Calculated properties

| Compound | Symmetry | Method | L* | a* (CIELAB colour) | Yellowness (b*) | C* |
|---|---|---|---|---|---|---|
| NiIr₃ | C2/m, no. 12 | r2SCAN | 89 | 0.00 | 3 | 3 |